DFT results

Within r2SCAN meta-GGA, a dilute Fe solute in D023 MnPd3 (I4/mmm) (remark: it replaces Mn) is found to have a heat of solution ΔH_sol at the solubility limit of 0.08 eV, a solute-induced volume change of -2.0 Å³ per solute atom and an impurity magnetic moment of 3.6 Bohr magnetons.

A fluorine-for-oxygen substitution in ordered Hf0.5Ti0.5O2 (I41/a) was studied in r²SCAN with HSE06 band edges (remark: further charges may be stable), where its spectral width of the emission at T = 300 K (h⁺ capture, initial q = 0) equals 0.64 eV.

Within HSE06 hybrid DFT, the complex formed by a zirconium-for-silicon substitution and a potassium interstitial defect in α-quartz silicon(IV) oxide (P3221) is found to have a total magnetization for charge state q = +1 of 0 Bohr magnetons.

The (001) face of Ti5MgO10 (P21/m) (outermost layer 2 O, subsurface O) was studied in r2SCAN meta-GGA, where its tensile surface stress τ averaged over in-plane directions equals 1.2 N/m.

Within r2SCAN meta-GGA, a single phosphorus impurity atom in GaTi2C MAX phase (remark: it replaces Ga) is found to have a heat of solution ΔH_sol at the solubility limit of 0.53 eV and a solute-induced volume change of -5.1 Å³ per solute atom.

CaNpBr6 (C2/m) was studied in r²SCAN+rVV10, where its exfoliation energy equals 11.8 meV Å⁻², its per-atom exfoliation energy equals 69 meV per atom, its ionisation energy I of the free-standing layer equals 7.26 eV and its electron affinity EEA of the free-standing monolayer equals 5.60 eV.

Within r2SCAN meta-GGA, the complex formed by a gallium-on-arsenic antisite defect and a sulfur-for-arsenic substitution in ZB gallium monoarsenide is found to have a (+1/0) thermodynamic transition level above the valence band edge of 0.05 eV and an acceptor ionization energy (0/-1) of 0.31 eV.

The (001) face of iron monoboride (Cmcm) (outermost layer half a layer of FeB, subsurface FeB) was studied in r2SCAN meta-GGA, where its sphere-integrated magnetisation of the outermost iron atoms equals 2.44 Bohr magnetons.